Computed values

| Compound | Symmetry | Theory | Result |
|---|---|---|---|
| Zr2C | Pnma | GGA-PBEsol | formation energy -0.66 eV/atom |
| BaCdBiF | P4/nmm | HSE | computed energy gap 0.80 eV |